We ran MACE-MPA-0 (machine-learned potential) on CrFe3 (R-3m) and found that its C44 is 72.02 GPa, its νH is 0.282, its longitudinal acoustic velocity (polycrystalline average) is 5.922 km/s, its transverse elastic wave velocity in the polycrystal is 3.263 km/s and its Debye temperature (elastic) is 477.4 K.
We ran SevenNet-0 (machine-learned potential) on Fe7Pt (I4/mmm) and found that its C44 is 74.03 GPa, its νH is 0.415, its longitudinal acoustic velocity (polycrystalline average) is 5.098 km/s, its transverse elastic wave velocity in the polycrystal is 1.942 km/s and its Debye temperature (elastic) is 282.9 K.
We ran rigid-ion Morse (force field) on Ba2Sc2O5 (barium scandium oxide) (P4/mmm) (at 20 GPa) and found that its C44 is 48.68 GPa, its νH is 0.355, its longitudinal acoustic velocity (polycrystalline average) is 7.053 km/s, its transverse elastic wave velocity in the polycrystal is 3.346 km/s and its Debye temperature (elastic) is 466.1 K.
When Hf2Si5C7 (R3m) is calculated with PET-OMat-S (machine-learned potential), the C44 is 23.57 GPa and the νH is 0.328.